DFT results

* CuMoO3F2 [P21/m]: r2SCAN+U volume 12.7 Å³/atom